Compound; Space group; System; Theory; Volume [Å³ per atom]
Cu2InAlO4; P-3m1, No. 164; (10-10) biaxial strain, ε = +2%; PET-OMAD-S+D3(BJ) (machine-learned potential); 11.7
FePt2Cu; Pmmm, No. 47; -; GGA-PBEsol; 13.5
Pt3Cd3Ga2; Pmm2, No. 25; -; MACE-MPA-0 (machine-learned potential); 18.4
BiInN2; R-3m, No. 166; -; GGA-PBE; 15.1
Ta3WC4; P2/m, No. 10; -; GGA-PBE; 11.0
ZrAl2Sn; Pmm2; +2% uniaxial strain along [100]; GGA-PBE; 20.4
InAlSb2; P-4m2; -; GGA-PBEsol; 31.5
Cd5S4Se; I-4m2, No. 119; -; Stillinger-Weber (force field); 25.4
Co3NiSi8; Pmmm, No. 47; under uniaxial strain of +4.5% in the [100] direction; GFN1-xTB (tight binding); 14.1
Ba2TiSnO6; P4/mmm, No. 123; (001) biaxial strain, ε = +1.5%; PET-OMat-S (machine-learned potential); 14.2
GaAlNAs; P3m1, No. 156; under uniaxial strain of +0.75% in the [0001] direction; GGA-PBE; 16.6
MgBrI; P3m1, No. 156; under uniaxial strain of -0.8% in the [11-20] direction; PBE+D3(BJ); 29.8